formula; symmetry; system; functional; result
TaHfTiSe₆; #1; -; r2SCAN+D3(BJ)-ATM; D(E) averaged from about 0.4 eV below to about 0.4 eV above EF 0.387 states/eV per atom
SrTiPd6; P4/mmm; -; HSE06 hybrid DFT; D(E) averaged from about 0.4 eV below to about 0.4 eV above EF 0.300 states/eV per atom
YV6Sn6; P6/mmm; Sb substituting for Sn (6-fold site), 1 in 18; vdW-DF2; D(E) averaged from about 0.4 eV below to about 0.4 eV above EF 0.674 states/eV per atom
Ir₆Ta₇; #166; -; HISS; D(E) averaged from about 0.4 eV below to about 0.4 eV above EF 0.615 states/eV per atom
SrTiVO5; C2/c; neutral O vacancy (site 3 of 3), 32-atom cell; AM05; "D(E) averaged from about 0.4 eV below to about 0.4 eV above EF 0.371 states/eV per atom; spin polarization P close to the Fermi level 69.34 %; total spin moment per cell 5.965 Bohr magnetons; largest atomic spin magnetic moment 1.831 Bohr magnetons"
ScTi3; P63/mmc; -; HSE06 hybrid DFT; D(E) averaged from about 0.4 eV below to about 0.4 eV above EF 0.703 states/eV per atom
Rh₅W₃; #38; neutral vacant W site (site 2 of 3), 32 atoms/cell; MS0; D(E) averaged from about 0.4 eV below to about 0.4 eV above EF 0.697 states/eV per atom
W; #223; -; DFT (PBEsol); D(E) averaged from about 0.4 eV below to about 0.4 eV above EF 0.403 states/eV per atom
Zr₃SiC; #63; -; r2SCAN+SOC; D(E) averaged from about 0.4 eV below to about 0.4 eV above EF 0.575 states/eV per atom
Ga₃RhSc₂; #194; -; HSE12s; D(E) averaged from about 0.4 eV below to about 0.4 eV above EF 0.335 states/eV per atom
B2 VRu; Pm-3m; -; r2SCAN meta-GGA; D(E) averaged from about 0.4 eV below to about 0.4 eV above EF 1.547 states/eV per atom
In₃Sr₉O₂; #147; Ga-on-In substitution (site 1 of 2), sublattice concentration 1/9; WC; D(E) averaged from about 0.4 eV below to about 0.4 eV above EF 0.806 states/eV per atom
Mo₂NbTa₄C₇; #8; neutral antisite Mo on the Ta sublattice (site 3 of 4), 42 atoms/cell; r2SCAN+SOC; D(E) averaged from about 0.4 eV below to about 0.4 eV above EF 0.353 states/eV per atom
Au₂Nb₅; #139; neutral antisite Nb on the Au sublattice, 35 atoms/cell; HISS; D(E) averaged from about 0.4 eV below to about 0.4 eV above EF 0.695 states/eV per atom
MgYAu4Al2; R-3m; neutral Al vacancy, 32-atom cell; HSE06 hybrid DFT; D(E) averaged from about 0.4 eV below to about 0.4 eV above EF 0.297 states/eV per atom
BaTeSe₂; #99; -; r2SCAN meta-GGA; D(E) averaged from about 0.4 eV below to about 0.4 eV above EF 0.206 states/eV per atom
CrW₃CN₃; #156; neutral H interstitial defect, 32 atoms/cell; r2SCAN+rVV10; D(E) averaged from about 0.4 eV below to about 0.4 eV above EF 0.515 states/eV per atom
Sn₂InTe₄; #122; -; MS-PBEl; D(E) averaged from about 0.4 eV below to about 0.4 eV above EF 0.295 states/eV per atom
InPd₆YGd; #156; -; DFT (PBEsol); "D(E) averaged from about 0.4 eV below to about 0.4 eV above EF 0.412 states/eV per atom; spin polarization P close to the Fermi level -8.17 %; G_VRH 23.08 GPa; isotropic Young's modulus in the Voigt–Reuss–Hill (VRH) scheme 65.18 GPa; highest phonon frequency at q = 0 for the cell used in the calculation 263.7 1/cm; largest atomic spin magnetic moment 6.974 Bohr magnetons"
YCo2Zn; R3m; neutral Zn vacancy, 32-atom cell; DFT (PBEsol); "D(E) averaged from about 0.4 eV below to about 0.4 eV above EF 0.990 states/eV per atom; spin polarization P close to the Fermi level -28.83 %; total spin moment per cell 17.26 Bohr magnetons; largest atomic spin magnetic moment 1.304 Bohr magnetons"
Pd3Ni7; C2/m; neutral Ni vacancy (site 4 of 4), 30-atom cell; r2SCAN meta-GGA; "D(E) averaged from about 0.4 eV below to about 0.4 eV above EF 1.117 states/eV per atom; spin polarization P close to the Fermi level -74.43 %; largest atomic spin magnetic moment 0.875 Bohr magnetons"
BiPtHf₆; #200; -; r2SCAN meta-GGA; D(E) averaged from about 0.4 eV below to about 0.4 eV above EF 0.778 states/eV per atom
Al₂CoTi₂; #107; neutral antisite Ti on the Co sublattice, 25 atoms/cell; r2SCAN meta-GGA; D(E) averaged from about 0.4 eV below to about 0.4 eV above EF 0.803 states/eV per atom
Zr5BN4; I4/m; Hf substituting for Zr (next to 1 B and 5 N), 1 in 15; r2SCAN+D3(BJ)-ATM; D(E) averaged from about 0.4 eV below to about 0.4 eV above EF 0.264 states/eV per atom